PET-OMAD-S (machine-learned potential) gives tetragonal Ru$_{3}$RhAl$_{4}$ (space group #139) an atomic volume of 13.1 Å^3/atom. r²SCAN gives monoclinic RbInBr$_{2}$ (space group #15) an atomic volume of 38.5 Å^3/atom. MACE-MPA-0 (machine-learned potential) predicts that K4Ca4AsP3 (space group I4mm) has an atomic volume of 31.4 Å^3/atom. PET-OMat-S (machine-learned potential) predicts that trigonal YbZn$_{2}$As$_{2}$ (space group #164) (remark: doubtful: it relaxed to a cell whose proportions differ from the given one's by over 8%) has an atomic volume of 20.4 Å^3/atom. r²SCAN predicts that orthorhombic Lu$_{4}$S$_{3}$O$_{4}$ (space group #38) has an atomic volume of 16.0 Å^3/atom. GGA-PBEsol gives Co2ZnSi (space group P4/mmm) an atomic volume of 10.8 Å^3/atom. GGA-PBEsol gives monoclinic CsTaAsPO$_{8}$ (space group #8) an atomic volume of 17.3 Å^3/atom. r²SCAN predicts that TaNb3Co4 (space group Pm) has an atomic volume of 14.2 Å^3/atom. HISS gives orthorhombic InAlBSb$_{3}$ (space group #44) an atomic volume of 26.5 Å^3/atom. HISS gives monoclinic Y$_{3}$Sc$_{5}$C$_{2}$N$_{2}$S$_{4}$ (space group #8) an atomic volume of 16.0 Å^3/atom. GGA-PBEsol predicts that monoclinic VPdAg (space group #15) has an atomic volume of 14.5 Å^3/atom. PET-OMat-S (machine-learned potential) gives ScHfCoZn (space group P4mm) an atomic volume of 17.0 Å^3/atom.